We ran transition-state theory on r2SCAN+rVV10 on MoO2Cl2 adsorbed on a full inhibitor layer of butanal (bound by butanal + H* → C4H9O*; 3.0 per nm²) on hydroxylated m-ZrO2(-111) with 4.5 × 10¹⁴ bridging OH/cm² (cell footprint 1.33 nm², gas pressure set to 10 Pa) (remark: not checked against measurements; it binds more strongly between the inhibitors; rates may be too high at low temperature; with estimated vibrations) and found that its base-10 logarithm of the equilibrium fractional coverage of the intact adsorbate at 400 °C, without reactions is -3.8.

We ran LAK on r2SCAN geometries on a Ga atom (bonded to 4 O; 3.59 Å from the defect) at interstitial H (charge -1; as a hydroxyl; nearest metals Zn at 2.4 Å, Zn at 2.4 Å, Ga at 2.6 Å, In at 2.9 Å and In at 3.5 Å) in amorphous InGaZnO4 of low density (5.24 g/cm³) (remark: such values missed their lab check; a learned potential made the glass; it may ionize in a larger cell; metals trap two of the electrons, and in HSE06 such forms are almost never as stable as charge +1) and found that its NQCC C_Q for Ga-71 is 21.4 MHz.